DFT results

gaseous MoCpH⁻, sextet, anion of: (cyclopentadienyl)hydridomolybdenum; r2SCAN-D4//ωB97X-D3(BJ); doublet–sextet electronic energy gap, E(doublet) − E(sextet) 0.48 eV; relative electronic energy of the quartet state (sextet = 0) 0.49 eV
gaseous OsI2⁺, sextet, cation of: osmium diiodide; B2GP-PLYP-D3(BJ)//ωB97X-D3(BJ) (remark: the doublet is spin-contaminated, so the true gap may differ much); doublet–sextet electronic energy gap, E(doublet) − E(sextet) 0.60 eV
gaseous MoCp, name: (cyclopentadienyl)molybdenum; ωB97M-V//ωB97X-D3(BJ); doublet–sextet electronic energy gap, E(doublet) − E(sextet) 0.22 eV; relative electronic energy of the quartet state (sextet = 0) 0.32 eV
gaseous Mo(iPrCp)H⁻, sextet, anion of: hydrido(isopropylcyclopentadienyl)molybdenum; r2SCAN-D4//ωB97X-D3(BJ) (remark: a ground state's spin is unsure); doublet–sextet electronic energy gap, E(doublet) − E(sextet) 0.39 eV; relative electronic energy of the quartet state (sextet = 0) 0.40 eV
gaseous CoS2, name: cobalt disulfide; B2GP-PLYP-D3(BJ)//ωB97X-D3(BJ) (remark: the doublet is spin-contaminated, so the true gap may differ much; a ground state's spin is unsure); doublet–sextet electronic energy gap, E(doublet) − E(sextet) 0.02 eV
gaseous MoCl2(PMe3)⁻, sextet, anion of: dichloro(trimethylphosphine)molybdenum; B2GP-PLYP-D3(BJ)//ωB97X-D3(BJ) (remark: the doublet is spin-contaminated, so the true gap may differ much; a ground state's spin is unsure); doublet–sextet electronic energy gap, E(doublet) − E(sextet) 0.26 eV
gaseous MoH(CO), name: carbonylhydridomolybdenum; B2GP-PLYP-D3(BJ)//ωB97X-D3(BJ) (remark: the doublet is spin-contaminated, so the true gap may differ much); doublet–sextet electronic energy gap, E(doublet) − E(sextet) 0.50 eV
gaseous Cr(PF3)3⁻, sextet, anion of: tris(trifluorophosphine)chromium; PBE0-D3(BJ)//ωB97X-D3(BJ) (remark: a ground state's spin is unsure); doublet–sextet electronic energy gap, E(doublet) − E(sextet) 0.21 eV; relative electronic energy of the quartet state (sextet = 0) 0.26 eV
gaseous WCp(CO), name: carbonyl(cyclopentadienyl)tungsten; ωB97M-V//ωB97X-D3(BJ) (remark: a ground state's spin is unsure); doublet–sextet electronic energy gap, E(doublet) − E(sextet) 0.13 eV; relative electronic energy of the quartet state (sextet = 0) 0.29 eV
gaseous OsS⁺, sextet, cation of: osmium monosulfide; ωB97M-V//ωB97X-D3(BJ) (remark: the doublet is spin-contaminated, so the true gap may differ much; a ground state's spin is unsure); doublet–sextet electronic energy gap, E(doublet) − E(sextet) 0.35 eV